Calculated properties

Task: estimate the DFT (PBEsol) result for Cu4BP (P4/mmm) (on the lattice of Ni4BP).
Answer: density of states N(E) averaged over approximately EF ± 0.2 eV 0.371 states/eV per atom, free-carrier plasma energy averaged over all directions 8.421 eV, ab-plane unscreened plasma frequency 8.513 eV, bare c-axis plasma frequency ωp,c 8.234 eV, direction-averaged ρλ 6.163 10⁻¹⁶ Ω m² and basal-plane ρλ 5.971 10⁻¹⁶ Ω m²

Task: estimate the hybrid DFT (HSE06) result for AuCuPd₂V₆ (No. 38) (under uniaxial strain of -1% in the [001] direction).
Answer: density of states N(E) averaged over approximately EF ± 0.2 eV 0.545 states/eV per atom, strain energy per atom 0.425 meV per atom and longitudinal stress in uniaxial tension (+) or compression (−) -0.990 GPa

Task: estimate the DFT (r2SCAN) result for GaInPSb (No. 156) (-3% (0001) biaxial strain).
Answer: density of states N(E) averaged over approximately EF ± 0.2 eV 0.174 states/eV per atom, average Fermi velocity 3.827 10⁵ m/s, strain energy per atom 18.14 meV per atom and average of the two in-plane principal stresses (tension taken as positive) -3.486 GPa

Task: estimate the hybrid DFT (HSE06) result for Ag₃Ba₂LiY₂ (No. 107).
Answer: density of states N(E) averaged over approximately EF ± 0.2 eV 0.772 states/eV per atom

Q: What does DFT (PBEsol) give for L21 Co₂GaHf (under uniaxial strain of -1% in the [111] direction)?
A: The density of states N(E) averaged over approximately EF ± 0.2 eV is 0.440 states/eV per atom, the average Fermi velocity is 3.453 10⁵ m/s, the spin polarisation of the electronic states near the Fermi level is 58.61 %, the largest local magnetic moment (spin contribution) is 0.563 μB, the strain energy per atom is 1.100 meV per atom and the longitudinal stress in uniaxial tension (+) or compression (−) is -2.711 GPa.

Measurements on Fe0.5Ni0.5 (alloy, Fm-3m) find an ordered moment of 2.54 μB (single crystal, for Fe, 300 K, disordered, neutron scattering).
Task: estimate the hybrid DFT (HSE06) result for tetrataenite (FeNi) (remark: doubtful: it relaxed to a cell whose proportions differ from the given one's by over 8%).
Answer: density of states N(E) averaged over approximately EF ± 0.2 eV 0.270 states/eV per atom, spin polarisation of the electronic states near the Fermi level -20.80 % and largest local magnetic moment (spin contribution) 3.420 μB

Q: What does DFT (r2SCAN) give for Hf₂RuSi₂ (No. 71)?
A: The density of states N(E) averaged over approximately EF ± 0.2 eV is 0.450 states/eV per atom.

Q: What does DFT (r2SCAN) give for InMgRhZr (No. 216)?
A: The density of states N(E) averaged over approximately EF ± 0.2 eV is 0.504 states/eV per atom, the average Fermi velocity is 3.821 10⁵ m/s, the free-carrier plasma energy averaged over all directions is 3.228 eV and the direction-averaged ρλ is 17.07 10⁻¹⁶ Ω m².

Q: What does hybrid DFT (HSE06) give for PbGe (Imm2)?
A: The density of states N(E) averaged over approximately EF ± 0.2 eV is 0.109 states/eV per atom.

Q: What does DFT (r2SCAN) give for AgNNi₃ (No. 221) (+3% equibiaxial strain in (001), other strain components zero)?
A: The density of states N(E) averaged over approximately EF ± 0.2 eV is 0.729 states/eV per atom, the spin polarisation of the electronic states near the Fermi level is -58.55 %, the largest local magnetic moment (spin contribution) is 0.452 μB, the strain energy per atom is 25.86 meV per atom and the average of the two in-plane principal stresses (tension taken as positive) is 11.61 GPa.

Q: What does hybrid DFT (HSE06) give for NbTi3Sb2P2 (P3m1) (-1.5% uniaxial strain along [0001])?
A: The density of states N(E) averaged over approximately EF ± 0.2 eV is 0.307 states/eV per atom, the strain energy per atom is 1.732 meV per atom and the longitudinal stress in uniaxial tension (+) or compression (−) is -2.260 GPa.

Q: What does mBEEF give for InSb₂Sn (No. 65) (lattice parameters set to AuSnSb₂ values)?
A: The density of states N(E) averaged over approximately EF ± 0.2 eV is 0.518 states/eV per atom.

Q: What does AM05 give for B2 PdAl (Pm-3m) (+2.25% shear strain between [110] and [001])?
A: The density of states N(E) averaged over approximately EF ± 0.2 eV is 0.316 states/eV per atom, the average Fermi velocity is 10.37 10⁵ m/s, the strain energy per atom is 2.111 meV per atom and the shear stress component is 2.215 GPa.

Task: estimate the sX-LDA result for Rh₃Sb (No. 221).
Answer: density of states N(E) averaged over approximately EF ± 0.2 eV 0.263 states/eV per atom and average Fermi velocity 5.315 10⁵ m/s

Q: What does DFT (LDA) give for Bi₂LaPt (No. 129)?
A: The density of states N(E) averaged over approximately EF ± 0.2 eV is 0.678 states/eV per atom.

Task: estimate the r2SCAN+D3(BJ) result for SrZn (No. 166).
Answer: density of states N(E) averaged over approximately EF ± 0.2 eV 0.846 states/eV per atom and average Fermi velocity 4.127 10⁵ m/s

Task: estimate the LDA+U result for CaPtSiSn₂ (No. 107).
Answer: density of states N(E) averaged over approximately EF ± 0.2 eV 0.263 states/eV per atom

Task: estimate the DFT (PBEsol) result for La2TiNbGe2 (P-4m2).
Answer: density of states N(E) averaged over approximately EF ± 0.2 eV 1.063 states/eV per atom

Task: estimate the DFT (r2SCAN) result for V4Cu2CN (P-3m1).
Answer: density of states N(E) averaged over approximately EF ± 0.2 eV 0.757 states/eV per atom

Q: What does r2SCAN+rVV10 give for AgC₂SnTi₄ (No. 187) (lattice parameters set to MgTi₄SnC₂ values)?
A: The density of states N(E) averaged over approximately EF ± 0.2 eV is 0.579 states/eV per atom.

Task: estimate the HISS result for Ir₂MgSn₂ (No. 164).
Answer: density of states N(E) averaged over approximately EF ± 0.2 eV 0.301 states/eV per atom

Q: What does revTPSS give for Al₅Rh₄Ti (No. 123) (lattice parameters set to Rh₄CuAl₅ values)?
A: The density of states N(E) averaged over approximately EF ± 0.2 eV is 0.301 states/eV per atom.

Q: What does HISS+SOC give for N₂V₃ (No. 167)?
A: The density of states N(E) averaged over approximately EF ± 0.2 eV is 0.465 states/eV per atom.

Q: What does r2SCAN+SOC give for Hf4In2CO (P-3m1)?
A: The density of states N(E) averaged over approximately EF ± 0.2 eV is 0.451 states/eV per atom.